Calculated properties

Task: estimate the GGA-PBEsol result for NiAu7 (space group Fm-3m).
Answer: formation energy from the elements 0.05 eV/atom

Task: estimate the TPSS result for YScCdAg (space group #99) (remark: doubtful: it includes the strain energy of another functional's geometry).
Answer: formation energy from the elements -0.30 eV/atom

Task: estimate the r²SCAN result for NaAgTe (space group P63/mmc).
Answer: formation energy from the elements -0.63 eV/atom

Task: estimate the r²SCAN+D3(BJ) result for Ga2Te2Se (space group Cm).
Answer: formation energy from the elements -0.37 eV/atom

Q: What does LDA give for In2Ga2S3Te (space group Cm) (remark: doubtful: it includes the strain energy of another functional's geometry)?
A: The formation energy from the elements is -0.52 eV/atom.

Task: estimate the HSE06 result for WMoCo2 (space group Cmmm) (remark: doubtful: it includes the strain energy of another functional's geometry).
Answer: formation energy from the elements 0.46 eV/atom

Task: estimate the r²SCAN+rVV10 result for MgZnO₂ (space group #123).
Answer: formation energy from the elements -2.31 eV/atom

Q: What does PET-OMat-S (machine-learned potential) give for TaRhCo₄ (space group #216)?
A: The formation energy from the elements is -0.18 eV/atom.

Task: estimate the r²SCAN result for LiSbTe2 (space group P4mm).
Answer: formation energy from the elements -0.50 eV/atom

Q: What does PET-MAD-S 1.6 (machine-learned potential) give for HfZn₃Ga₃ (space group #166)?
A: The formation energy from the elements is -0.18 eV/atom.

Q: What does HSE06 give for Hf₃B₄ (space group #71)?
A: The formation energy from the elements is -0.91 eV/atom.

Q: What does AM05 give for Ag₂Ga₂Te₃S (space group #5) (remark: doubtful: it includes the strain energy of another functional's geometry)?
A: The formation energy from the elements is -0.28 eV/atom.

Task: estimate the PBEsol+D3(BJ) result for CsSrGaCl6 (space group P312).
Answer: formation energy from the elements -1.91 eV/atom

Task: estimate the r²SCAN result for CsCuS (space group #194).
Answer: formation energy from the elements -0.80 eV/atom

Q: What does HSE06 give for Sn₂SSeTe₂ (space group #156) (remark: doubtful: it includes the strain energy of another functional's geometry)?
A: The formation energy from the elements is -0.13 eV/atom.

Q: What does r²SCAN+rVV10 give for HfTiMnCo (space group #99)?
A: The formation energy from the elements is -0.23 eV/atom.

Q: What does r²SCAN+SOC give for BaPdHgGa (space group #160)?
A: The formation energy from the elements is -0.58 eV/atom.

Q: What does LDA give for Au₂In₂TeSe₃ (space group #5) (remark: doubtful: it includes the strain energy of another functional's geometry)?
A: The formation energy from the elements is -0.19 eV/atom.

Task: estimate the HSE06+D3(BJ) result for InSeF (space group #12).
Answer: formation energy from the elements -1.47 eV/atom

Task: estimate the HSE06 result for Au₂CuSn (space group #160).
Answer: formation energy from the elements -0.03 eV/atom

Q: What does r²SCAN give for Cd₃ZnS₄ (space group #115)?
A: The formation energy from the elements is -0.85 eV/atom.

Q: What does OFR2 give for AlLaZnIn₂ (space group #119)?
A: The formation energy from the elements is -0.37 eV/atom.

Q: What does GGA-PBEsol give for PdPt₃Zn₄ (space group #123)?
A: The formation energy from the elements is -0.57 eV/atom.

Q: What does optB88-vdW give for Hf₃Te₂ (space group #139) (remark: doubtful: it includes the strain energy of another functional's geometry)?
A: The formation energy from the elements is -0.59 eV/atom.